Calculated properties

* La6GeSb2S3 (No. 12): r2SCAN+rVV10 DOS at E_F 0.37 per eV per atom
* Sr3GeTe4 (Pmn21): r2SCAN+rVV10 minimum Ge–Te interatomic distance 2.78 Å, minimum Sr–Te interatomic distance 3.28 Å
* Ni2CuGa (Pmmn): r2SCAN average volume per atom 11.3 Å3/atom
* YCoSi2 (P21/m): r2SCAN DOS at E_F 0.37 per eV per atom
* Hf4CN3 (No. 166): r2SCAN lightness in the CIE L*a*b* color space 92, color coordinate a* -7, CIELAB b* 44, C* (CIELAB color) 45
* RhCuGa2 (No. 119): r2SCAN ΔH_f -0.40 eV atom⁻¹
* MoNi (No. 63): r2SCAN ⟨V_Bader⟩(Mo) 14.2 Å3, ⟨V_Bader⟩(Ni) 11.6 Å3
* Sc5MgAg4 (No. 123): r2SCAN ΔH_f -0.22 eV atom⁻¹
* TlMnP3O9 (No. 62): r2SCAN+U highest spin moment in any atom-centred sphere 4.26 μB, mean spin-splitting energy over the uppermost 1 eV of the occupied bands 0.001 eV, mean spin-splitting energy over the first 1 eV of the unoccupied bands 0.005 eV, total energy of the lowest non-AM ordering minus that of the lowest AM ordering 0.0 meV per magnetic atom
* Ca2BiO4 (No. 227): r2SCAN V_zz(Ca) 1.28 ×10²¹ V/m², EFG asymmetry parameter η at the Ca site 0.00, Ca quadrupolar coupling magnitude 1.26 MHz, highest pure quadrupole resonance frequency of calcium 0.270 MHz, V_zz(O) 10.4 ×10²¹ V/m², EFG asymmetry parameter η at the O site 0.00
* Sc6RuGa5 (No. 65): r2SCAN elastic tensor component C11 182 GPa, elastic tensor component C12 22.7 GPa, elastic tensor component C13 82.8 GPa, elastic tensor component C22 187 GPa, elastic tensor component C23 79.4 GPa, elastic tensor component C33 125 GPa
* La3Zn2Ga4 (No. 12): r2SCAN unscreened plasma energy of the conduction electrons 2.60 eV, unscreened plasma energy (minimum over polarisation directions) 2.01 eV, lowest plasmon energy 12.67 eV, solar absorptance α_s (opaque) 49 %, luminous transmittance T_lum for a 10 nm thin film 29 %, spectral width of the hyperbolic regime 0.00 eV
* Y5Si2Sb2 (No. 64): r2SCAN+rVV10 ⟨V_Bader⟩(Y) 17.1 Å3, ⟨V_Bader⟩(Si) 31.7 Å3, ⟨V_Bader⟩(Sb) 41.7 Å3
* ZrFe6Ge6 (P6/mmm): r2SCAN real part of the dielectric constant at a wavelength of 633 nm 8.3, imaginary part of the dielectric constant at a wavelength of 633 nm 25
* LiBiSnTe3 (No. 156): r2SCAN+rVV10 shifted to the HSE06 gap index of refraction at 589 nm for light polarized perpendicular to the c-axis 7.27, refractive index n in the crystallographic c direction at λ = 589 nm 7.16
* YMg3Pd12 (P4/mmm): r2SCAN worst-axis resistivity scaling figure of merit ρ_0 × λ 18.1 ×10⁻¹⁶ Ω m²
* RhP3O9 (No. 9): r2SCAN average QTAIM charge of Rh 1.62 e, average QTAIM charge of P 3.90 e, average QTAIM charge of O -1.48 e
* Cs4SnO4 (No. 14): r2SCAN+rVV10 V_zz(Sn) 1.93 ×10²¹ V/m², EFG asymmetry parameter η at the Sn site 0.99
* CrSnTe3 (No. 11): r2SCAN+rVV10 minimum Cr–Te interatomic distance 2.74 Å, minimum Sn–Te interatomic distance 2.88 Å
* LaY3S4 (No. 65): r2SCAN interband ε_2 at 0.5 eV 13, interband ε_2 at 0.75 eV 4.5, interband ε_2 at 1 eV 2.4, interband ε_2 at 1.25 eV 1.9, interband ε_2 at 1.5 eV 1.5, interband ε_2 at 2 eV 1.8
* CaMg2Zn9 (No. 166): r2SCAN interband ε_2 at 0.5 eV 109, interband ε_2 at 0.75 eV 75, interband ε_2 at 1 eV 52, interband ε_2 at 1.25 eV 41, interband ε_2 at 1.5 eV 36, interband ε_2 at 2 eV 39
* C5H6N2O4 (No. 15): r2SCAN+rVV10 theoretical band gap 3.62 eV
* L21 Co2ZrGa: r2SCAN elastic tensor component C11 253 GPa, elastic tensor component C12 103 GPa, elastic tensor component C44 100 GPa
* La2Ni4Cu5 (No. 69): r2SCAN interband ε_2 at 0.5 eV 89, interband ε_2 at 0.75 eV 56, interband ε_2 at 1 eV 43, interband ε_2 at 1.25 eV 37, interband ε_2 at 1.5 eV 26, interband ε_2 at 2 eV 17
* NH4In(C2O4)2·2H2O (P6222): r2SCAN+rVV10 ∂E_g/∂p -18.3 meV/GPa, theoretical V(dE_g/dV) 0.83 eV, theoretical dE_g^dir/d ln V 0.53 eV, hydrostatic bulk modulus 45.5 GPa
* Ca2Rh2Sn (No. 15): r2SCAN real part of the dielectric constant at a wavelength of 633 nm 0.33, imaginary part of the dielectric constant at a wavelength of 633 nm 20
* Hf4NbC5 (No. 87): r2SCAN PDOS(E_F) of hafnium 5d orbitals per eV per atom of Hf 0.16, PDOS(E_F) of niobium 4d orbitals per eV per atom of Nb 0.37, PDOS(E_F) of carbon 2p orbitals per eV per atom of C 0.16
* Na5MoO5 (No. 12): r2SCAN+U shifted to the HSE06 gap theoretical optical absorption onset relative to E_g 0.15 eV, photon energy at which the direct absorption coefficient reaches 10 μm⁻¹ 3.89 eV, direct optical absorption coefficient α at λ = 589 nm 1.1 per μm, ideal solar cell efficiency for a 0.5 μm thick absorber with direct absorption only 7.3 %
* La2HfPd9 (No. 123): r2SCAN plasma frequency ω_p 3.80 eV, root-mean-square Fermi velocity 6.52 ×10⁵ m/s, λ × ρ_0 24.8 ×10⁻¹⁶ Ω m², lowest Drude plasma frequency 3.76 eV, ħω_p (max) 3.87 eV, best-axis ρλ 23.3 ×10⁻¹⁶ Ω m²
* LiAcTh2N4 (Cmcm): r2SCAN V_zz(Th) 25.2 ×10²¹ V/m², EFG asymmetry parameter η at the Th site 0.16, Th quadrupolar coupling magnitude 1897 MHz, highest pure quadrupole resonance frequency of thorium 566 MHz
* Ca6Si2O (No. 14): r2SCAN average volume per atom 24.9 Å3/atom
* ordered BaPd3As0.5P0.5 (No. 166): r2SCAN (remark: metallic, and in good metals electrons carry most of the heat) bulk-to-shear modulus ratio 3.42, longitudinal speed of sound 4.08 km/s, shear sound velocity 1.87 km/s, v_m 2.11 km/s, Debye temperature T_D 227 K, theoretical minimum κ_L 0.57 W m-1 K-1